First-principles data

Q: What does RPBE give for In solute at the (20-21)[1-210] symmetrical tilt grain boundary in hcp Ru (one impurity atom per 0.72 nm²) (remark: only its sign in r2SCAN was checked against measurements)?
A: The Rice-Wang change in work of separation per solute atom, solute at its most stable site on either fracture surface (negative if embrittling) is -1.49 eV.

Task: estimate the DFT-PBEsol result for Mo at the coincidence interface of Ru(0001) with β-Si3N4(0001) (one solute atom per 1.58 nm², matched at 25:3 surface cells, rotated by 30°, Si3N4 strained by 2.6% and 2.6%) (remark: the same calculation in r2SCAN missed its lab check; an idealized interface, with no sites tried inside the Si3N4; the fracture surfaces are metastable; includes a transfer of charge that parted faces wouldn't have).
Answer: Rice-Wang strengthening energy per solute atom (positive = strengthening, negative = embrittling), solute remaining on the Si3N4 surface 1.99 eV